Relaxed structures from a DFT study of Mg on Hf's site next to Si on Hf's site in HfO2 (Pca21)

They can include metastable forms, forms that only their symmetry keeps from distorting, and reference structures, such as a clean host or a free molecule. Many lattices were held, and may come from another functional. Learned potentials proposed many of the starting structures, and made any amorphous part.

A supercell with the defect (30 Hf, 1 Mg, 64 O and 1 Si atoms, charge -3, net moment 1 μB), relaxed in r2SCAN:
96
Lattice="10.4922 0 0 0 5.0301 10.1176 5.2461 -10.0602 0" pbc="T T T"
Hf 5.432 -8.884 0.01
Hf 13.3 -6.218 0.012
Hf 5.434 -3.837 0.006
Hf 2.797 -1.191 0.003
Hf 8.062 -1.175 0.031
O 6.656 -5.239 1.234
O 9.272 -4.876 1.204
O 6.647 -0.169 1.243
O 4.035 0.193 1.248
O 11.897 -5.213 1.261
O 4.033 -4.83 1.256
O 1.418 -0.203 1.278
O 9.289 0.183 1.27
O 11.168 -7.873 1.803
O 8.552 -7.198 1.826
O 13.804 -7.197 1.82
O 11.181 -2.857 1.798
O 5.949 -2.834 1.783
O 3.324 -2.189 1.793
O 5.946 -7.909 1.858
O 8.557 -2.158 1.856
Hf 5.078 -6.183 2.524
Hf 12.934 -3.86 2.537
Hf 2.48 1.138 2.519
Hf 10.276 -6.17 2.566
Hf 7.691 -3.899 2.59
Hf 5.09 -1.155 2.573
Hf 10.308 -1.173 2.558
Hf 7.639 1.184 2.575
O 6.33 -5.08 3.676
O 9.262 -4.637 3.665
O 3.76 0.079 3.716
O 11.724 -5.253 3.801
O 3.783 -4.869 3.788
O 6.505 -0.25 3.771
O 1.185 -0.148 3.795
O 9.085 0.23 3.794
O 12.427 -7.885 4.33
O 12.39 -2.853 4.323
O 4.541 -2.207 4.348
O 9.74 -7.215 4.381
O 15.093 -7.176 4.366
O 7.193 -2.873 4.387
O 9.814 -2.084 4.414
O 2.027 2.083 4.475
Hf 13.261 -6.225 5.046
Hf 10.616 -3.876 5.043
Hf 2.814 -1.168 5.05
Si 8.302 -6.835 5.136
Hf 5.435 -3.908 5.077
Hf 7.999 -1.138 5.054
Hf 10.637 1.171 5.08
Mg 5.508 1.195 5.179
O 11.891 -5.222 6.311
O 14.468 -4.816 6.321
O 6.654 -0.193 6.347
O 11.866 -0.232 6.317
O 3.995 0.19 6.299
O 9.256 0.206 6.313
O 6.532 -5.211 6.376
O 9.314 -4.779 6.376
O 3.323 2.809 6.758
O 11.212 -2.862 6.91
O 5.958 -2.829 6.885
O 3.33 -2.164 6.89
O 8.555 -2.161 6.901
O 0.693 2.119 6.923
O 8.594 2.866 6.869
O 5.971 2.205 6.98
Hf 7.687 -3.921 7.525
Hf 5.084 -1.128 7.542
Hf 10.334 -6.165 7.57
Hf 15.583 -6.182 7.561
Hf 12.947 -3.86 7.574
Hf 10.29 -1.191 7.567
Hf 2.448 1.092 7.567
Hf 7.665 1.191 7.573
O 11.719 -5.228 8.842
O 11.721 -0.224 8.843
O 9.091 0.196 8.828
O 6.476 -5.247 8.882
O 9.074 -4.851 8.862
O 14.35 -4.835 8.854
O 6.464 -0.188 8.855
O 3.843 0.185 8.853
O 7.181 -2.891 9.423
O 12.435 -2.882 9.422
O 4.563 -2.158 9.423
O 9.801 -2.164 9.403
O 1.94 2.143 9.383
O 7.199 2.157 9.445
O 4.531 2.86 9.371
O 9.806 2.869 9.431
Hf 10.668 -3.857 10.115
Hf 8.037 -1.174 10.094
Hf 10.665 1.161 10.101

A supercell with the defect (30 Hf, 1 Mg, 64 O and 1 Si atoms, charge -3, net moment 1 μB), relaxed in HSE06:
96
Lattice="10.4922 0 0 0 5.0301 10.1176 5.2461 -10.0602 0" pbc="T T T"
Hf 5.434 -8.88 0.016
Hf 10.669 -8.883 0.007
Hf 13.302 -6.222 0.016
Hf 5.435 -3.831 0.016
Hf 2.797 -1.196 0.007
Hf 8.066 -1.178 0.038
O 6.672 -5.226 1.24
O 9.291 -4.891 1.203
O 6.662 -0.157 1.245
O 11.914 -5.201 1.262
O 4.047 -4.842 1.256
O 1.434 -0.194 1.279
O 4.049 0.183 1.252
O 9.307 0.168 1.27
O 5.956 -7.898 1.846
O 11.178 -7.862 1.793
O 8.561 -7.209 1.817
O 13.815 -7.209 1.805
O 5.955 -2.823 1.774
O 11.187 -2.849 1.787
O 3.331 -2.202 1.778
O 8.564 -2.168 1.845
Hf 5.078 -6.185 2.53
Hf 12.934 -3.855 2.542
Hf 2.479 1.137 2.522
Hf 10.278 -6.171 2.569
Hf 7.689 -3.892 2.602
Hf 5.088 -1.159 2.583
Hf 10.307 -1.179 2.565
Hf 7.64 1.189 2.582
O 6.312 -5.06 3.674
O 9.256 -4.645 3.665
O 3.735 0.053 3.709
O 11.712 -5.244 3.804
O 3.769 -4.881 3.786
O 6.491 -0.238 3.776
O 1.165 -0.136 3.795
O 9.07 0.219 3.796
O 12.426 -7.869 4.316
O 12.379 -2.844 4.309
O 4.531 -2.218 4.338
O 9.735 -7.226 4.367
O 15.089 -7.184 4.353
O 7.183 -2.86 4.376
O 9.802 -2.094 4.402
O 2.026 2.083 4.465
Hf 10.608 -3.876 5.046
Si 8.306 -6.848 5.131
Hf 13.259 -6.223 5.051
Hf 5.434 -3.901 5.088
Hf 2.81 -1.175 5.058
Hf 7.996 -1.138 5.061
Hf 10.634 1.175 5.087
Mg 5.518 1.2 5.191
O 11.899 -5.212 6.312
O 14.474 -4.824 6.322
O 11.875 -0.223 6.318
O 4.001 0.176 6.302
O 9.267 0.196 6.315
O 6.531 -5.194 6.389
O 9.325 -4.783 6.386
O 6.668 -0.183 6.359
O 3.333 2.794 6.745
O 11.22 -2.851 6.896
O 5.967 -2.814 6.873
O 3.339 -2.176 6.879
O 8.563 -2.169 6.889
O 0.701 2.129 6.911
O 8.604 2.856 6.855
O 5.985 2.22 6.976
Hf 7.688 -3.916 7.533
Hf 5.085 -1.129 7.549
Hf 10.336 -6.165 7.577
Hf 15.585 -6.182 7.565
Hf 12.945 -3.857 7.579
Hf 10.289 -1.196 7.572
Hf 2.446 1.093 7.571
Hf 7.666 1.199 7.583
O 11.705 -5.215 8.844
O 11.708 -0.212 8.843
O 9.079 0.184 8.83
O 6.464 -5.238 8.889
O 9.062 -4.863 8.866
O 14.337 -4.845 8.855
O 6.451 -0.176 8.862
O 3.829 0.174 8.854
O 7.174 -2.88 9.413
O 12.427 -2.871 9.41
O 4.557 -2.168 9.411
O 9.794 -2.176 9.392
O 1.934 2.152 9.371
O 7.193 2.169 9.438
O 4.525 2.85 9.36
O 9.799 2.858 9.419
Hf 8.038 -1.177 10.103
Hf 10.666 1.164 10.105

A supercell with the defect (30 Hf, 1 Mg, 64 O and 1 Si atoms, charge -3, net moment 1 μB), relaxed in PBEsol:
96
Lattice="10.4922 0 0 0 5.0301 10.1176 5.2461 -10.0602 0" pbc="T T T"
Hf 5.436 -8.885 0.009
Hf 13.302 -6.217 0.012
Hf 5.436 -3.839 0.004
Hf 2.799 -1.19 0.003
Hf 8.065 -1.176 0.03
O 6.654 -5.24 1.239
O 9.27 -4.871 1.211
O 6.645 -0.171 1.247
O 11.896 -5.214 1.267
O 4.031 -4.826 1.262
O 1.418 -0.202 1.284
O 4.034 0.196 1.254
O 9.289 0.186 1.275
O 11.169 -7.874 1.801
O 8.553 -7.195 1.822
O 13.806 -7.195 1.817
O 11.182 -2.858 1.796
O 5.95 -2.836 1.782
O 3.325 -2.183 1.795
O 5.948 -7.909 1.854
O 8.559 -2.155 1.856
Hf 5.078 -6.181 2.522
Hf 12.934 -3.859 2.535
Hf 2.481 1.143 2.524
Hf 10.275 -6.168 2.567
Hf 7.689 -3.899 2.585
Hf 5.091 -1.153 2.57
Hf 10.31 -1.171 2.558
Hf 7.64 1.182 2.57
O 6.337 -5.086 3.683
O 9.255 -4.641 3.674
O 3.767 0.086 3.725
O 11.726 -5.249 3.805
O 3.788 -4.864 3.794
O 6.511 -0.253 3.772
O 1.191 -0.146 3.802
O 9.09 0.232 3.799
O 12.423 -7.882 4.322
O 12.389 -2.853 4.322
O 4.541 -2.205 4.346
O 9.733 -7.191 4.381
O 15.09 -7.174 4.362
O 7.191 -2.875 4.385
O 9.816 -2.085 4.41
O 2.023 2.097 4.475
Hf 13.264 -6.226 5.044
Hf 10.619 -3.879 5.041
Hf 2.815 -1.167 5.048
Hf 8.003 -1.138 5.05
Si 8.286 -6.783 5.149
Hf 5.435 -3.908 5.073
Hf 10.641 1.174 5.08
Mg 5.495 1.201 5.174
O 11.892 -5.226 6.315
O 14.473 -4.819 6.327
O 11.865 -0.238 6.322
O 3.993 0.186 6.308
O 9.256 0.204 6.318
O 6.544 -5.226 6.369
O 9.303 -4.801 6.364
O 6.654 -0.203 6.354
O 3.328 2.808 6.774
O 11.208 -2.872 6.911
O 5.958 -2.84 6.885
O 3.331 -2.168 6.886
O 8.559 -2.168 6.896
O 0.695 2.116 6.923
O 8.597 2.863 6.865
O 5.974 2.201 6.987
Hf 7.685 -3.924 7.524
Hf 5.084 -1.133 7.543
Hf 10.334 -6.168 7.572
Hf 15.582 -6.184 7.56
Hf 12.946 -3.864 7.574
Hf 10.289 -1.192 7.565
Hf 2.448 1.089 7.566
Hf 7.666 1.185 7.572
O 11.723 -5.233 8.848
O 11.723 -0.228 8.849
O 9.094 0.196 8.834
O 6.479 -5.25 8.884
O 9.079 -4.847 8.863
O 14.353 -4.836 8.86
O 6.467 -0.193 8.86
O 3.847 0.186 8.859
O 7.182 -2.893 9.418
O 12.436 -2.884 9.42
O 4.563 -2.159 9.42
O 9.801 -2.163 9.402
O 1.942 2.139 9.386
O 7.203 2.152 9.446
O 4.534 2.864 9.376
O 9.808 2.87 9.428
Hf 10.67 -3.858 10.113
Hf 8.04 -1.175 10.094
Hf 10.669 1.159 10.1

A supercell with the defect (30 Hf, 1 Mg, 64 O and 1 Si atoms, charge -3, net moment 1 μB), relaxed in RPBE:
96
Lattice="10.4922 0 0 0 5.0301 10.1176 5.2461 -10.0602 0" pbc="T T T"
Hf 5.436 -8.888 0.003
Hf 13.3 -6.214 0.01
Hf 8.063 -1.175 0.022
O 6.635 -5.257 1.226
O 9.25 -4.853 1.207
O 6.629 -0.186 1.239
O 4.019 0.211 1.246
O 11.877 -5.228 1.262
O 4.016 -4.809 1.255
O 1.404 -0.212 1.276
O 9.27 0.204 1.268
O 11.152 -7.89 1.822
O 8.536 -7.176 1.841
O 13.789 -7.176 1.845
O 5.939 -2.853 1.8
O 11.172 -2.869 1.815
O 3.311 -2.161 1.823
O 5.934 -7.926 1.879
O 8.546 -2.139 1.877
Hf 5.082 -6.181 2.518
Hf 12.933 -3.86 2.532
Hf 2.487 1.148 2.526
Hf 10.269 -6.169 2.57
Hf 7.692 -3.906 2.576
Hf 5.094 -1.15 2.562
Hf 10.311 -1.165 2.55
Hf 7.637 1.182 2.567
O 6.37 -5.12 3.686
O 9.265 -4.629 3.67
O 3.813 0.133 3.738
O 11.74 -5.262 3.797
O 3.807 -4.85 3.789
O 6.525 -0.266 3.763
O 1.221 -0.158 3.795
O 9.11 0.248 3.789
O 12.409 -2.867 4.348
O 9.739 -7.172 4.414
O 15.098 -7.16 4.387
O 7.208 -2.895 4.406
O 4.561 -2.189 4.365
O 9.837 -2.067 4.433
O 7.173 2.154 4.351
O 2.027 2.109 4.496
Hf 13.263 -6.233 5.037
Hf 10.623 -3.877 5.04
Hf 2.827 -1.158 5.038
Hf 8.004 -1.139 5.041
Hf 5.441 -3.922 5.06
Mg 5.467 1.188 5.15
Hf 10.647 1.173 5.073
Si 8.28 -6.755 5.16
O 6.55 -5.26 6.342
O 11.882 -5.24 6.308
O 9.284 -4.807 6.337
O 14.466 -4.81 6.317
O 11.856 -0.252 6.313
O 6.632 -0.217 6.331
O 3.986 0.204 6.301
O 9.24 0.217 6.307
O 3.3 2.834 6.793
O 5.939 -2.871 6.908
O 11.189 -2.894 6.94
O 3.314 -2.15 6.906
O 8.543 -2.156 6.917
O 11.166 2.094 6.949
O 8.574 2.879 6.89
O 5.944 2.172 6.995
Hf 7.686 -3.935 7.509
Hf 5.085 -1.137 7.534
Hf 10.335 -6.173 7.559
Hf 15.583 -6.187 7.553
Hf 12.951 -3.868 7.57
Hf 10.29 -1.189 7.559
Hf 2.451 1.088 7.56
Hf 7.659 1.178 7.557
O 11.74 -5.251 8.84
O 9.096 -4.833 8.849
O 6.482 -0.21 8.845
O 11.738 -0.243 8.842
O 9.108 0.211 8.822
O 6.495 -5.264 8.868
O 14.369 -4.823 8.851
O 3.863 0.198 8.851
O 7.198 -2.911 9.437
O 12.453 -2.902 9.443
O 4.578 -2.143 9.444
O 9.817 -2.144 9.424
O 1.958 2.124 9.408
O 4.547 2.88 9.396
O 7.216 2.135 9.459
O 9.824 2.887 9.452
Hf 10.67 -3.86 10.103
Hf 8.039 -1.175 10.084
Hf 5.436 1.186 10.111
Hf 10.667 1.156 10.095
Hf 2.799 3.844 10.116
